Computed values

r2SCAN ΔSCF on r2SCAN+rVV10 geometries predicts that a C atom (in C4H10Ga; bonded to 3 H and C; one of 2 alike) of the adsorbed product of the step O-H* + GaEt3 → O-GaEt2* + C2H6 on α-cristobalite SiO2(101) with 4.9 Q³ silanols/nm² (adsorbed at an areal density of 0.61/nm²) (remark: not checked against measurements; the product may have lower forms) has a C 1s XPS chemical shift vs. C bonded to 3 H and one C in gaseous TEGa of -0.47 eV, an initial-state part of the C 1s shift (relative to C bonded to 3 H and C in gaseous GaEt3) of 0.20 eV and a final-state (screening) part of the C 1s shift (relative to C bonded to 3 H and C in gaseous GaEt3) of -0.67 eV.